crystal; space group; case; measured; functional; remark; E_vac − EF [eV]
IrAl3 intermetallic; C2/m; (010) facet, film 8.7 angstroms in thickness; -; GGA-PBEsol; -; 4.4
TiSnSSe3; Cm; two-dimensional (2D) nanosheet, 2 monolayers; -; PBE+D3(BJ); doubtful; 5.7
zirconium titanium silicide ZrTiSi2; -; thin film exposing the (100) face, thickness t ≈ 7 Å (ordered-cell indices), W substitution at the outermost Ti sites; -; GGA-PBE; -; 4.1
Ga-I (010); -; film 7.7 angstroms in thickness; Ga (Cmce): work function = 4.2 eV (metallic); LDA; -; 4.4
scandium indium gallium nitride ScInGaN3; P3m1; (11-20) facet, film 7.9 angstroms in thickness; -; GGA-PBEsol; -; 4.4
C; -; boron substitutional in a sheet, 1 out of 54; -; GGA-PBE; doubtful; 4.7
1T-TiSe2; P-3m1; two-dimensional (2D) nanosheet, 4 monolayers; -; r2SCAN+D3(BJ); -; 5.5
C14 Laves phase CaLi2 (10-10); P6_3/mmc; film 10.6 angstroms in thickness; -; r²SCAN; -; 2.8
Co; Fm-3m; (110) surface, 6.2 Å film; Co (fcc, Fm-3m): work function = 5 eV; GGA-PBE; -; 4.5
corundum-type Ti2O3 (0001); R-3c; film 4.7 angstroms in thickness; Ti2O3 (R-3c): work function = 3.9 eV (single crystal, (10-12) face, UHV cleaved); revPBE; -; 3.2
bcc K (110); -; film 11.1 angstroms in thickness; work function = 2.39 eV (single crystal, (110) face); GGA-PBEsol; doubtful: the k-mesh, or the interpolation on it, may be too coarse; 2.5
zirconium silicide Zr2Si; I4/mcm; (101) facet, film 6.2 angstroms in thickness; -; LDA; -; 3.5
WMoSi4; Cmmm; (010) surface, 3.9 Å film; -; GGA-PBEsol; -; 4.5
ScRuGe; P-62m; (10-10) surface, 5.9 Å film; -; LDA; -; 4.1
face-centered cubic La (001); -; film 15.4 angstroms in thickness; La (P63/mmc): work function = 3.3 eV (thermal work function); GGA-PBEsol; -; 2.9
delta-Al3Ni2; P-3m1; (0001) surface, 19.6 Å film; -; GGA-PBE; -; 4.2